| crystal | space group | case | theory | remark | result |
|---|---|---|---|---|---|
| amorphous GaZnO_x (Ga/Zn = 5/1) | - | O atom (bonded to 3 Ga; 2.60 Å from the defect) at an O vacancy holding one H (charge +1; as H on metal; the missing O was bonded to 3 Ga; nearest metals Ga at 1.8 Å, Ga at 2.2 Å, Ga at 2.4 Å, Ga at 3.3 Å and Ga at 3.5 Å) | LAK on r²SCAN geometries | such values missed their lab check; a learned potential made the glass | electric quadrupole coupling constant C_Q of the O-17 nucleus 5.08 MHz |
| ZnInGaO4 | R3m | N incorporated on the O sublattice, ordered model, (3 Ga + 1 Zn)-coordinated O site, neutral, 1 unpaired electron | DFT (PBEsol) | - | N-Ga bond length (3 nearest Ga atoms) 1.92 Å; N–Ga stretching force constant for the 3 nearest Ga neighbors 9.7 eV/Å²; shortest N–Zn interatomic distance 2.39 Å; bond-stretching force constant k between N and its nearest Zn neighbor -1.2 eV/Å² |
| gas-phase ion-pair formation e⁻ + Sn(NEtMe)3 → Sn(NEtMe)2⁻ + NEtMe⁺ (rearranged) + e⁻ | - | - | ωB97M-V//ωB97X-D3(BJ) | not checked against measurements | thermochemical onset at 0 K 5.48 eV |
| methylated amorphous SiO2 (a model of SiOCH), with 2.8 Si-CH3 and 1.4 OH per nm² | - | reaction O-H* + Ru(chd)(CO)3 → O-Ru(CO)3(chd·H)* (Ru(chd)(CO)3 = tricarbonyl(1,3-cyclohexadiene)ruthenium), 1.45 nm² cell | rev-vdW-DF2//r²SCAN+rVV10 | r2SCAN+rVV10 missed its lab check on barriers; one patch of a glass that a learned potential made; the slab may have a lower form | ETS − EIS, with the adsorbed state as initial state (IS) 1.26 eV; transition-state level, with the zero of energy at the separated reactants 0.66 eV |
| (110)-oriented rutile TiO2 with a bare surface | - | etch step Br2(g) → Br (on 1 O) + Br (on 1 Ti) (Br2 breaking its Br-Br bond), 1.15 nm² cell | HSE06-D3(BJ)//r²SCAN+rVV10 | not checked against measurements; sensitive to the slab's thickness | forward activation barrier starting from the adsorbed reactant 1.05 eV; relative energy of the transition state, with the separated reactants as zero 0.24 eV; transition-state energy relative to the final state, ETS − EFS 0.75 eV; max_(i<j) (Ej − Ei) along the reaction path 1.05 eV |
| a-Si3N4 surface bearing 4.3 NH2 groups and 4.3 NH groups per nm² | - | reaction N-H* + SiH4 → N-SiH3* + H2, 1.16 nm² cell, gas at 10 Pa | transition-state theory on ωB97M-V//r²SCAN+rVV10 | not checked against measurements; its edge-sharing tetrahedra may be unusually reactive; one patch of a glass that a learned potential made; the slab has a lower form | Ea for desorption of the gaseous product (Arrhenius, 250 °C) 0.01 eV; log10 of the rate coefficient for desorption of the gaseous product in s⁻¹ at 250 °C 12.5 |
| P42/nmc-phase Hf0.5Zr0.5O2 whose cation sites are 6.25% Gd and whose O sites are 1.56% vacant, the vacancies compensating the dopant | - | clamped to the polar phase's (111) plane at -3% biaxial strain, in its own lowest orientation, one quasi-random Hf15Zr15Gd2O63 cell | r²SCAN+rVV10 | the tetragonal cell is distorted, and is tetragonal only on average | effective coordination of Gd atoms 7.7; mean bond length of gadolinium atoms 2.341 Å; effective coordination of Hf atoms 6.4; mean bond length of hafnium atoms 2.114 Å; effective coordination of Zr atoms 6.6; mean bond length of zirconium atoms 2.143 Å |
| HF + GeHF(GeH3)2 → GeHF2(GeH3) + GeH4 (in water) | - | undissociated molecules at 1 mol/L in pure water, no explicit solvent | DLPNO-CCSD(T)/CBS//B3LYP-D4 plus ωB97M-V/SMD solvation | checked against only a few measurements; the continuum hydrates HF too weakly | ΔG of reaction (25 °C) -32.8 kJ/mol |